DFT results

Formula & Space group & Case & Functional & Result \\
\hline
LiSnAs & R-3m & -1% biaxial strain in the (10-10) plane & PET-OMAD-S (machine-learned potential) & volume per atom 21.6 Å3/atom \\
CaGaP & P4/nmm & - & SevenNet-l3i5 (machine-learned potential) & c$_{44}$ 13.82 GPa; Poisson's ratio (Hill) 0.263; v$_L$ (polycrystal) 4.547 km s⁻¹; transverse acoustic velocity v$_T$ in polycrystalline form 2.578 km s⁻¹; Debye temperature Θ$_D$ from the average sound velocity 299.6 K \\
Na$_4$NbO$_{12}$Ta$_3$ & Im-3m & - & HSE06 & calculated direct band gap 3.529 eV \\
L12 Ir$_3$Sc & - & - & PBEsol & room-temperature resistivity 18.6 uOhm cm \\
AlMgPdZr & F-43m & - & rev-vdW-DF2 & mean density of states in a window of roughly ±0.2 eV centred on E$_F$ 0.452 states/eV per atom; average Fermi velocity 4.944 10⁵ m/s \\
LiAsN2 & I-42d & - & SOGGA11 & average electronic part of the relative permittivity 4.981; directionally averaged long-wavelength refractive index 2.232; linear birefringence (e-ray index minus o-ray index) 0.101 \\
InLiMgO$_3$ & Imm2 & - & PBEsol & volume per atom 10.2 Å3/atom \\
CaORu$_2$S$_5$ & Cm & - & HSE06 & volume per atom 16.7 Å3/atom \\